Within r²SCAN, an O atom (bonded to 2 In and 1 Ga; 3.82 Å from the defect) at an O vacancy holding one H (charge -1; as H on metal; the missing O was bonded to 2 In and 2 Zn; nearest metals In at 1.5 Å, In at 2.1 Å, Zn at 2.5 Å, Zn at 2.6 Å and Ga at 3.9 Å) in amorphous InGaZnO4 of low density (5.24 g/cm³) (remark: not checked against measurements; a learned potential made the glass; metals trap two of the electrons, and in HSE06 such forms are almost never as stable as charge +1; without the cell's charged background, about 0.2 eV higher per unit of positive charge; with the core hole its sign may differ) is found to have an initial-state ΔBE(O 1s) vs. the O mean in the defect-free film of -0.20 eV and an O 1s binding energy shift without final-state effects, relative to the same atom in the absence of the defect of -0.03 eV.